DFT results

C14H12N2S4 (space group P-1, #2) by rVV10 -> average volume per atom 11.0 A^3/atom